* H loss from cyclo[C(CH₃)CH(O)CHCHCH]* to the surface, giving cyclo[C(CH₃)CH(O)CHCCH]* + H*, on Ir(100): harmonic transition-state theory on r2SCAN+rVV10//rev-vdW-DF2 (remark: the same calculation in rev-vdW-DF2 missed its lab check on barriers) log10(kf/s⁻¹) at 200 °C 5.9, log10(kf/s⁻¹) at 300 °C 7.2, log10(kf/s⁻¹) at 400 °C 8.2, 300 °C reverse rate constant per site at unit coverages, log10(k/s⁻¹) 7.4
* gaseous VCl4, name: vanadium tetrachloride: binary-encounter-Bethe (BEB) theory on G0W0 levels//ωB97X-D3(BJ) (remark: not checked against measurements) total cross section for ionization by electron impact at 10 eV 0.00181 Å², total cross section for ionization by electron impact at 12 eV 0.0932 Å², total cross section for ionization by electron impact at 15 eV 1.99 Å², total cross section for ionization by electron impact at 20 eV 6.15 Å², total cross section for ionization by electron impact at 30 eV 11.5 Å², total cross section for ionization by electron impact at 50 eV 15.7 Å²
* Mo (space group Im3̄m), ordered substitutional alloy with S occupying 1/16 of the Mo sites, Mo₁₅S (P4mm), uncharged cell, stretched in the [100] direction with all other strains free to relax: DFT-r2SCAN (remark: the cell distorts with no load, and only one orientation of that was followed) lateral strain normal to both the tensile axis and [010] at 15% elongation -3.5 %, lateral strain normal to both the tensile axis and [010] at 17.5% elongation -4.1 %, lateral strain normal to both the tensile axis and [010] at 20% elongation -4.9 %
* aqueous cleavage of the Si-Si bond of Si(NH2)3-SiH3 (a cluster model of silicon-rich nitride) by water, associative pathway in pure water, 3 extra explicit H2O: r2SCAN-D4/SMD//B3LYP-D4 (remark: this method missed its lab check) reactant-complex free energy at 25 °C, referenced to the free reactants 5.5 kJ mol⁻¹, G(TS1) − G(separated reactants) for Si–O bond formation with H transfer at 25 °C 63.9 kJ mol⁻¹, Gibbs free energy of the first intermediate (adduct) relative to the separated reactants at 25 °C -14.9 kJ mol⁻¹, ΔG(separated reactants → TS2) for Si–Si bond cleavage at 25 °C 38.2 kJ mol⁻¹, ΔG of the second intermediate vs. separated reactants (bond broken, new group bound to the center, 25 °C) 10.4 kJ mol⁻¹, ΔG(TS3, H transfer) vs. separated reactants at 25 °C 12.8 kJ mol⁻¹
* a-In-Ga-O (cation ratio In:Ga = 3:1), O atom (bonded to 2 In and 1 Ga; 3.14 Å from the defect) at interstitial H (charge +1; as a hydroxyl; nearest metals In at 2.6 Å, Ga at 2.6 Å, Ga at 2.7 Å, In at 2.9 Å and In at 2.9 Å): DFT-r2SCAN (remark: such values missed their lab check; a learned potential made the glass) ¹⁷O quadrupolar coupling constant C_Q 5.65 MHz, electric field gradient asymmetry parameter 0.54
* Zn4SeS3 (space group P-43m), Au on Zn's site, an ordered alloy: DFT-r2SCAN QTAIM charge of the Au atom with the defect in the -1 charge state 0.11 e
* Si(100)-(2×1) with every dimer capped by one OH and one H, the OH groups aligned on one side of the row, C atom (in a molecule with no bond to the surface; bonded to 2 H, N and C; one of 3 alike) of intact adsorbed NEt3, surface coverage 0.85 nm⁻²: HSE06 ΔSCF on r2SCAN+rVV10 geometries (remark: the surface is metastable, as it has a lower form) EB(C 1s) (adsorbate-free surface E_vac = 0, calibrated to one experimental line) 290.54 eV
* gas-phase ligand exchange MoO2(acac)2 + Al(CH3)3 → MoO2(acac)(CH3) + Al(acac)(CH3)2, acac: acetylacetonate: transition-state theory with Eckart tunneling on r2SCAN-D4//ωB97X-D3(BJ) (remark: not checked against measurements; overstated, as the saddle lies below the reactants) log₁₀[k∞(100 °C)/(cm³ molec⁻¹ s⁻¹)] -14.8, log₁₀[k∞(200 °C)/(cm³ molec⁻¹ s⁻¹)] -15.1, log₁₀[k∞(300 °C)/(cm³ molec⁻¹ s⁻¹)] -15.2, log₁₀[k∞(400 °C)/(cm³ molec⁻¹ s⁻¹)] -15.3
* bare La₂O₃(0001) in its hexagonal polymorph, ordered monolayer of the carboxylic acid C11H5F17O2 (R-COOH → RCOO* + H*, R = 1H,1H,2H,2H-perfluorodecyl, H* on a surface anion), coverage 2.99 molecules nm⁻², 2 per surface cell: optB88-vdW on rev-vdW-DF2 geometries (remark: this kind of calculation missed its lab check; such changes were mostly too negative; includes a rearrangement of the surface) ΔΦ (vacuum level shift, no band bending) -0.03 eV
* monoclinic ZrO₂, Ni substituting for Zr (Ni_Zr), total magnetic moment 2 μB for q = +2 and 1 μB for q = +1, metastable configuration at q = +2: HISS + one-dimensional multiphonon theory with HSE06 coupling (remark: the same atoms are lower as another defect; a lower electronic state was found; the carrier changes its orbital on the way; the host also self-traps holes; from an extrapolated curve; such values missed their lab check badly, and real capture can be far faster) σp (direct multiphonon, 300 K, q = +1) 5.6e-17 cm²
* tetragonal SrTiO₃ (space group I4/mcm), Co substituting for Ti (Co_Ti), total magnetic moment 3 μB for q = 0 and 4 μB for q = -1, metastable configuration at q = 0: DD-r2SCAN (remark: depends on the cell's size; may include a distortion of the host itself; from an extrapolated curve; such values missed their lab check) Franck–Condon relaxation energy in charge state 0 after a vertical transition from charge state -1 1.14 eV, mean number of phonons emitted (Huang–Rhys factor) on relaxing in charge state 0 from the charge -1 geometry 26
* HfO2 (space group Pca21), Lu on Hf's site, charge 0, spin 1/2, about C1 symmetry, nucleus: O with 2 Hf at 2.03 to 2.14 Å and 1 Lu at 2.43 Å, 2.34 Å from the atom with the most spin: DD-PBE0 on HSE06 geometries (remark: a lower, rearranged state exists; the defect's images may have set the spin's place; the electron may be partly the host's own) isotropic ¹⁷O hyperfine constant A_iso -39.7 MHz, ¹⁷O anisotropic HFCC A_aniso (A∥ = A_iso + 2A_aniso) -66.9 MHz, electric quadrupole interaction constant eQV_zz/h of O-17 -7.10 MHz, site spin magnetisation (Voronoi-cell integration) 0.419 electrons